Computed values

triclinic FeBi₃Sr₂O₁₂ [P1̄, triclinic] by r2SCAN meta-GGA -> shear modulus 58 GPa, Young's modulus 149 GPa
orthorhombic VNbBa₂C₂N₂ [Pmma, orthorhombic] by r2SCAN meta-GGA -> shear modulus 40 GPa, Young's modulus 107 GPa